Formula  Symmetry  System  experiment  Theory  Remark  EA [eV]
zinc-blende GaN(110)  F-43m  slab thickness = 9.5 Å  GaN (wurtzite, P63mc): electron affinity = 4.1 eV (298 K)  r²SCAN  -  3.97
chalcopyrite AgGaSe2  I-42d  (110) surface, 8.4 Å film  -  vdW-DF-C09  -  4.38
2H-WSSe  P63mc  sheet, 2 layers  -  r2SCAN+D3(BJ)  doubtful  4.76
CuPt-ordered Ga2AsSb(11-20)  R3m  slab thickness = 4.2 Å  -  PBEsol  -  3.84
CaSeO3(110)  Pnma  slab thickness = 10.3 Å  -  PBE  -  2.00
MgV2O6(010)  C2/m  slab thickness = 5.2 Å  -  LAK  -  5.12
Ga2O3  R-3  (11-20) surface, 10.2 Å film  Ga2O3 (C2/m): electron affinity = 4 eV  HSE06@PBE  -  5.41
ZrO2  -  thin film exposing the (001) face, t ≈ 8 Å, outermost O atoms replaced with Se  -  HSE06  -  4.70